First-principles data

TaSiC2 (space group P6_3mc), -2.25% [1-100] uniaxial strain, lateral dimensions fixed by GGA-PBEsol → mean NN distance 1.934 Å, shortest Ta–neighbor distance in the first coordination shell 2.026 Å, longest Ta–X distance (X = first-shell neighbor) 2.148 Å
IrAg3 (space group Pmm2), lattice fixed to that of CoAg3 by GGA-PBEsol → mean NN distance 2.730 Å, mean distance between the iridium site and the 12 closest atoms 2.781 Å
VAsBr, sheet by GGA-PBEsol → mean NN distance 2.489 Å, vertical distance between the top and bottom atoms 3.243 Å, a 3.305 Å, mean distance between the vanadium site and the 6 closest atoms 2.505 Å
ordered Sn0.2Si0.8C (space group P3m1), under biaxial strain of -3.6% in the (0001) plane, other dimensions fixed by GGA-PBE → mean NN distance 1.886 Å, shortest Sn–neighbor distance in the first coordination shell 2.032 Å, longest Sn–X distance (X = first-shell neighbor) 2.177 Å
BaCaHf2O6 (space group Pmm2), on the lattice of BaCaTi2O6 by GGA-PBEsol → mean NN distance 2.070 Å, mean distance between the hafnium site and the 6 closest atoms 1.971 Å
TaS2, sheet, -1.6% biaxial strain in its plane by GGA-PBEsol → mean NN distance 2.446 Å, vertical distance between the top and bottom atoms 3.147 Å, shortest Ta–neighbor distance in the first coordination shell 2.446 Å, longest Ta–X distance (X = first-shell neighbor) 2.446 Å
B2 CoFe (space group Pm-3m), -3% uniaxial strain along [110], other dimensions held by GGA-PBE → mean NN distance 2.412 Å, shortest Fe–neighbor distance in the first coordination shell 2.412 Å, longest Fe–X distance (X = first-shell neighbor) 2.461 Å
PdNiGe2 (space group Pmn2_1), +4.5% [001] uniaxial strain, lateral dimensions fixed by GGA-PBEsol → mean NN distance 2.437 Å, shortest Ni–neighbor distance in the first coordination shell 2.451 Å, longest Ni–X distance (X = first-shell neighbor) 2.971 Å
ScB3N4 (space group C2/m), lattice fixed to that of AlB3N4 by rev-vdW-DF2 → mean NN distance 1.503 Å, mean distance between the scandium site and the 3 closest atoms 1.984 Å
ordered Hf0.25Ti0.25Zr0.5O2 (space group Immm), lattice fixed to that of HfTiGe2O8 by GGA-PBE → mean NN distance 1.941 Å, mean distance between the zirconium site and the 6 closest atoms 2.016 Å
gamma-TiCu (space group P4/nmm), under biaxial strain of +2.25% in the (001) plane, other dimensions fixed by GGA-PBEsol → mean NN distance 2.611 Å, shortest Ti–neighbor distance in the first coordination shell 2.645 Å
NbSiC2 (space group P63mc), on the lattice of TiSiC2 by GGA-PBE → mean NN distance 1.928 Å, mean distance between the niobium site and the 4 closest atoms 2.050 Å
epsilon-Au3In, +2.4% [100] uniaxial strain, lateral dimensions fixed by GGA-PBEsol → mean NN distance 2.945 Å, shortest In–neighbor distance in the first coordination shell 2.951 Å, longest In–X distance (X = first-shell neighbor) 2.983 Å
ordered Al0.5InGa0.5NAs (space group P2), +1.6% [010] uniaxial strain, lateral dimensions fixed by GGA-PBE → mean NN distance 2.194 Å, shortest In–neighbor distance in the first coordination shell 2.335 Å, longest In–X distance (X = first-shell neighbor) 2.575 Å
GeC (space group P6_3mc), lattice fixed to that of SiC by GGA-PBE → mean NN distance 1.895 Å, mean distance between the germanium site and the 4 closest atoms 1.897 Å
SrAgAs (space group P6_3/mmc), +2.4% [1-100] uniaxial strain, lateral dimensions fixed by DFT-LDA → mean NN distance 2.820 Å, shortest As–neighbor distance in the first coordination shell 2.588 Å, longest As–X distance (X = first-shell neighbor) 2.606 Å
ordered Ge0.25Si0.75O2 (space group C2/m), +2% [001] uniaxial strain, lateral dimensions fixed by GGA-PBEsol → mean NN distance 1.789 Å, shortest Ge–neighbor distance in the first coordination shell 1.872 Å, longest Ge–X distance (X = first-shell neighbor) 1.928 Å
Ba2InPO6 (space group P4/mmm), lattice fixed to that of Ba2InVO6 by GGA-PBEsol → mean NN distance 2.049 Å, mean distance between the phosphorus site and the 2 closest atoms 1.575 Å
VMnFe4 (space group P-6m2), under biaxial strain of +3% in the (0001) plane, other dimensions fixed by GGA-PBEsol (remark: doubtful) → mean NN distance 2.424 Å, shortest V–neighbor distance in the first coordination shell 2.662 Å, longest V–X distance (X = first-shell neighbor) 2.876 Å
ordered CrSe0.5Te0.5 (space group P4mm), lattice fixed to that of Mn2SeTe by rev-vdW-DF2 → mean NN distance 2.475 Å, mean distance between the chromium site and the 8 closest atoms 2.541 Å
ordered AlP0.5As0.25Sb0.25 (space group Cm), lattice fixed to that of Ga4P2AsSb by GGA-PBE → mean NN distance 2.439 Å, mean distance between the aluminum site and the 4 closest atoms 2.492 Å
ScZnInO4 (space group R3m), +1.5% shear, axes [0001] and [11-20] by GGA-PBEsol → mean NN distance 2.024 Å, shortest O–neighbor distance in the first coordination shell 1.959 Å, longest O–X distance (X = first-shell neighbor) 2.233 Å
LuIn2Ga (space group P4/mmm), +1.6% [100] uniaxial strain, lateral dimensions fixed by GGA-PBEsol → mean NN distance 3.114 Å, shortest In–neighbor distance in the first coordination shell 3.114 Å, longest In–X distance (X = first-shell neighbor) 3.156 Å
MnPtPdNi (space group Pmmm), lattice fixed to that of MnCoPdNi by GGA-PBE → mean NN distance 2.610 Å, mean distance between the platinum site and the 12 closest atoms 2.619 Å
Ca2Hg3Sn (space group R-3m), lattice fixed to that of Ca2Hg3Ge by GGA-PBE → mean NN distance 3.137 Å, mean distance between the tin site and the 6 closest atoms 3.044 Å
Hf2WVO8 (space group Cmmm), under biaxial strain of +2% in the (100) plane, other dimensions fixed by r²SCAN → mean NN distance 1.986 Å, shortest Hf–neighbor distance in the first coordination shell 2.036 Å, longest Hf–X distance (X = first-shell neighbor) 2.148 Å
ordered Sc0.25In0.75N (space group P3m1), under biaxial strain of +1.6% in the (0001) plane, other dimensions fixed by GGA-PBEsol → mean NN distance 2.150 Å, shortest N–neighbor distance in the first coordination shell 2.096 Å, longest N–X distance (X = first-shell neighbor) 2.189 Å
CuBr2 (space group C2/m), under biaxial strain of +1.6% in the (001) plane, other dimensions fixed by r2SCAN+D3(BJ) → mean NN distance 2.419 Å, shortest Br–neighbor distance in the first coordination shell 2.419 Å, longest Br–X distance (X = first-shell neighbor) 2.419 Å
Mn5Fe5B4Si2 (space group Cm), under biaxial strain of -3% in the (001) plane, other dimensions fixed by GGA-PBEsol → mean NN distance 2.061 Å, shortest Fe–neighbor distance in the first coordination shell 2.062 Å, longest Fe–X distance (X = first-shell neighbor) 2.488 Å
AgCuO (space group Cmme), +2% [001] uniaxial strain, lateral dimensions fixed by GGA-PBEsol → mean NN distance 1.915 Å, shortest Cu–neighbor distance in the first coordination shell 1.814 Å, longest Cu–X distance (X = first-shell neighbor) 1.814 Å
PbHgSe2 (space group P-4m2), lattice fixed to that of CdHgSe2 by GGA-PBEsol → mean NN distance 2.591 Å, mean distance between the lead site and the 4 closest atoms 2.763 Å
ordered In0.25Ga0.75Te0.375Se0.625 (space group P3m1), +2.4% shear, axes [1-100] and [0001] by r2SCAN+D3(BJ) → mean NN distance 2.531 Å, shortest In–neighbor distance in the first coordination shell 2.624 Å, longest In–X distance (X = first-shell neighbor) 2.781 Å